First-principles data

[r2SCAN meta-GGA] monoclinic HfO2, Mo interstitial, total magnetic moment 0 μB for q = +6 and 1 μB for q = +5 (remark: an unsure charge correction; one charge would lose its carrier to a band; the host also self-traps holes; such energies were too low in their lab check): vertical optical ionization energy, hole to the valence band, initial charge state +6 = 0.64 eV